Computed values

At the ωB97M-V//ωB97X-D3(BJ) level, gaseous Fe(CO)(NO)2 (name: carbonyldinitrosyliron) (remark: spin-contaminated) shows an energy change of the anion on relaxation from the neutral geometry of -0.19 eV.